Calculated properties

According to PBEsol on r2SCAN+rVV10 geometries, wurtzite Al₀.₇₅Sc₀.₂₅N(0001) sandwiched between short-circuited Ti-terminated TiB₂(0001) electrodes (thickness 8 cation layers, zigzag-chain ordering of the minority cation, TiB₂ in the AlB₂ structure strained to the film's in-plane lattice, single domain, abrupt interfaces) (remark: the same calculation in HSE06 missed its lab check; the electrode is strained by up to 6.8%) has an electron barrier Φe at the interface with negative bound polarization charge of 1.00 eV, a φBn at the interface where P points from the film into the electrode of 1.38 eV, a Φp (P pointing away from the interface) of 2.65 eV and a Φp (P pointing toward the interface) of 2.27 eV.

According to PBEsol (partly with r2SCAN force constants) + T-matrix and Boltzmann transport, Fe on Si's site in 4H-SiC (P63mc) (4H polytype, hexagonal (h) Si site, charge -1, 5 unpaired electrons, no free-carrier scattering, 1e20 defects/cm³, averaged over directions) (remark: the same calculation in r2SCAN missed its lab check on dopants that give free carriers; leaves out scattering by the defect's spin or reorientation) has a lattice thermal conductivity at 300 K with defect scattering from the mass difference only of 277 W m⁻¹ K⁻¹.

According to B2GP-PLYP-D3(BJ)//ωB97X-D3(BJ), the gas-phase dissociative ionization e⁻ + HfMeCl3 → HfCl3⁺ + CH3 + 2 e⁻ (remark: not checked against measurements) has a thermodynamic threshold (T = 0 K) of 11.11 eV.

According to scalar-relativistic CCSD(T), the isolated neutral Ba–Hf diatomic system (zero of energy at infinitely separated atoms, lowest electronic state obtained) (remark: not checked against measurements) has a V(r = 0.4 Å) of 8525.6 eV, a V(r = 0.7 Å) of 1314.3 eV, a V(r = 0.8 Å) of 780.9 eV, a V(r = 0.9 Å) of 486.1 eV and a V(r = 1 Å) of 312.6 eV.